Crystal, Symmetry, Case, Functional, Remark, Result
FeCo2, "C2/m, No. 12", "(110) surface, film thickness 13.6 Å", EAM (force field), -, surface energy 2.1 J/m2
CaRuP, P4/nmm, "(101) surface, 10.4 Å film", AM05, -, density of states within about 0.2 eV of the Fermi level 0.699 states/eV per atom
AgCu2SbSe4, "I-42m, No. 121", "Bi replacing Sb (BiSb), substitution level 1/4", DFT (LDA), -, density of states within about 0.4 eV of the Fermi level 0.391 states/eV per atom
CoPt6Sn, "P4/mmm, No. 123", "neutral Co antisite on the Sn site (CoSn), 32-atom host supercell", DFT (r2SCAN), -, mean outward shift of the defect site's first shell of neighbours -0.043 Å; largest shift of a host atom 0.073 Å
ScIBr, "P21/m, No. 11", -, r2SCAN+D3(BJ), -, lattice constant a 6.685 Å; lattice constant b 3.897 Å; lattice constant c 6.887 Å; density 4.661 g/cm³; mean distance to the nearest neighbour 2.778 Å; mean distance from Sc to its 6 nearest neighbours 2.827 Å
LaRhSb2, "C2/m, No. 12", -, SCAN+rVV10, -, density of states within about 0.4 eV of the Fermi level 0.703 states/eV per atom
Pt3Ni4, "R3m, No. 160", "(11-20) surface, film thickness 5.3 Å", DFT (PBEsol), -, surface energy 2.4 J/m2
Mg7In4Sn, P-3m1, -, hybrid DFT (HSE06), -, density of states within about 0.4 eV of the Fermi level 0.295 states/eV per atom
SrAg2Zn, "R3m, No. 160", "(11-20) surface, film thickness 9.1 Å", DFT (PBEsol), -, density of states within about 0.2 eV of the Fermi level 0.413 states/eV per atom
Li4SO3H4, Pm, -, hybrid DFT (HSE06), -, density 1.619 g/cm³; mean distance to the nearest neighbour 1.376 Å; lattice constant a 4.668 Å; lattice constant b 5.258 Å; lattice constant c 4.705 Å; β of the conventional cell 96.55 °
Ba2MgB2S6, "C2/m, No. 12", "(100) surface, film thickness 14.9 Å", rSCAN, doubtful: it includes the strain energy of another functional's geometry, surface energy 0.5 J/m2
SnGe2Si3C2, "Pm, No. 6", -, SCAN, doubtful: it includes the strain energy of another functional's geometry, formation energy 0.7 eV/atom
Hf5Si3, "P63/mcm, No. 193", "Ca replacing Hf (CaHf) (15-fold site), substitution level 1/20", DFT (r2SCAN), -, density of states within about 0.4 eV of the Fermi level 0.443 states/eV per atom
Heusler ScAg2In, -, "neutral Ag monovacancy (VAg), 64-atom cell, μi = μi(pure element)", r2SCAN+SOC, -, formation energy 0.6 eV
K3SiTe3, "C2/m, No. 12", "Sb replacing Si (SbSi), substitution level 1/4", DFT (r2SCAN), -, lattice constant a 9.758 Å; lattice constant b 13.88 Å; lattice constant c 9.003 Å; mean distance from the doped site to its 4 nearest neighbours 2.818 Å; change in volume per atom 2.559 %
Mg4NiZn, "Fmmm, No. 69", "Cd replacing Mg (CdMg) (site 2 of 2), substitution level 1/16", hybrid DFT (HSE06), -, density of states within about 0.4 eV of the Fermi level 0.324 states/eV per atom
Hf3Ta2NbC6, "P-1, No. 2", -, r2SCAN+rVV10, -, density of states within about 0.4 eV of the Fermi level 0.260 states/eV per atom
Ta2NbN3, Amm2, "O substituting for N (next to 6 Ta), 16.7% O", DFT (r2SCAN), -, density of states within about 0.4 eV of the Fermi level 0.273 states/eV per atom
LaPdCuGa, "R3m, No. 160", "(11-20) surface, film thickness 4.3 Å", hybrid DFT (HSE06), -, work function 3.7 eV
NbRuIr2, P4/mmm, "Ag substituting for Ir, 1 in 16", BEEF-vdW, -, density of states within about 0.4 eV of the Fermi level 0.703 states/eV per atom
Y3AuAl3Si2, "P-62m, No. 189", "(10-10) surface, film thickness 12.0 Å", DFT (LDA), -, work function 3.1 eV
RhCu5, P4/mmm, "(110) surface, 11.0 Å film", DFT (r2SCAN), -, mean distance to the nearest neighbour 2.492 Å; distance between the film's outermost nuclei 9.254 Å; shortest distance between two atoms 2.458 Å
LaH2Cl, R-3m, "sheet, 3 layers", HISS, -, ionization potential 7.0 eV
Zr2Pt3Se10, "P-3m1, No. 164", "neutral Se antisite on the Pt site (SePt) (site 2 of 2), 45-atom host supercell", r2SCAN+D3(BJ), -, density of states within about 0.4 eV of the Fermi level 0.155 states/eV per atom